At the r²SCAN level, an O atom (bonded to 2 In and 2 Zn at 1.91 to 2.20 Å) in amorphous indium-zinc oxide (1:5 In:Zn) (quenched structure 4, no defects) (remark: such values missed their lab check; a learned potential made the glass; the sign means little, as η is near 1) shows a quadrupole coupling C_Q of ¹⁷O of 1.20 MHz and a field-gradient asymmetry η of 0.98.
According to r²SCAN, TiSi2 (Cmcm) (C49 structure, axes a < c < b) has a Bader charge of Ti (on the site beside 10 Si) of 1.20 e, a Bader charge of Si (on the site beside 2 Si and 6 Ti) of -0.75 e and a Bader charge of Si (on the site beside 4 Si and 4 Ti) of -0.46 e.
At the r²SCAN+rVV10 level, polar orthorhombic (Pca21) Hf0.5Zr0.5O2 with Y on 6.25% of the cation sites and H on 3.12% of the anion sites (stress-free, one quasi-random Hf15Zr15Y2O62H2 cell, uniform polarization reversal through the tetragonal structure) shows a volume per cation site (at the transition state) of 33.78 Å³ and a calculated band gap (at the transition state) of 4.69 eV.
According to PBEsol on HSE06 geometries, a lithium interstitial complexed with a carbon-on-silicon substitution in alpha-quartz SiO2 (charge 0, spin 1/2, about C1 symmetry, nucleus: Si with 4 O at 1.61 to 1.64 Å, 2.66 Å from the atom with the most spin) (remark: the isotropic part lacks core polarization) has an isotropic ²⁹Si hyperfine coupling a of -14.1 MHz and an axial ²⁹Si hyperfine coupling b (A∥ = a + 2b) of -2.06 MHz.
According to RPBE at r²SCAN's lattice, C on O's site next to Sc on Hf's site in HfZrO4 (Pc) (polar orthorhombic phase, Hf and Zr in alternate (001) planes, charge +2, at a 3-fold site of O, C1 symmetry, local vibrational mode: the highest of 2, mainly a stretch of O-C) (remark: its lab check passed, but had no case like this) has a harmonic wavenumber of 1119 cm-1.
At the RPBE ΔSCF on r²SCAN+rVV10 geometries level, a Ga atom (in ClGa; bonded to Cl) of reacted GaCl3 (split into ClGa (on Ti) and 2 × Cl (on Ti)) on bare TiN(100) (coverage 0.86 per nm²) (remark: its lab check passed, but had no case like this; its calibration, in a metal, may not carry over; other products may be lower) shows a core-level Ga 2p3/2 binding energy (from the Fermi level, calibrated to one measured line) of 1117.77 eV.
At the collision-limit rate theory on PBE0-D3(BJ)//ωB97X-D3(BJ) level, the metathesis reaction HfH2(CH3O)2 + BH3 → HfH3(CH3O) + BH2OCH3 in the gas phase (remark: not checked against measurements; no saddle was found, and the real rate may be far lower; the pair may be trapped as a complex) shows a log10 of an upper bound on the rate constant in cm³ molecule⁻¹ s⁻¹ (100 °C, high-pressure limit) of -16.2, a log10 of an upper bound on the rate constant in cm³ molecule⁻¹ s⁻¹ (200 °C, high-pressure limit) of -14.7, a log10 of an upper bound on the rate constant in cm³ molecule⁻¹ s⁻¹ (300 °C, high-pressure limit) of -13.7 and a log10 of an upper bound on the rate constant in cm³ molecule⁻¹ s⁻¹ (400 °C, high-pressure limit) of -13.0.
At the r²SCAN+rVV10 level, the etch step H2O2(g) → H2O (near the surface, with no covalent bond to it) + O (on the site's neighbour Si and a further Si), with the surface's Si-Si parted (the first reaction of H2O2 near the Si-Si back bond of (*Si)2(*SiH)SiH; biaxially strained by -2%) on H/Si(100)-(2×1) with H-Si-Si-H dimers (1.14 nm² surface cell) shows a O-O distance at the transition state (a bond that the reaction breaks) of 1.78 Å and a lower bound on the transition state's imaginary frequency of 637 cm-1.